Simulation summary

[DFT-r2SCAN] amorphous InGaZnO4 (cooled at 3 K/ps), In atom (neighbours O at 2.01, 2.03 and 2.16 Å; H at 1.84 Å; nearest metal Zn at 3.27 Å; 1.84 Å from the defect) at an O vacancy holding two H (charge +2; as one H on metal and a hydroxyl; the missing O was bonded to 2 In and 1 Zn; nearest metals In at 2.1 Å, Zn at 2.1 Å, In at 2.2 Å, Ga at 2.9 Å and Zn at 3.4 Å) (remark: not checked against measurements; a learned potential made the glass; without the cell's charged background, about 0.2 eV higher per unit of positive charge; with the core hole its sign may differ): In 1s binding energy shift in the initial-state approximation, relative to the In mean in the pristine film = 0.59 eV, change in the atom's initial-state In 1s binding energy on introducing the defect = 0.65 eV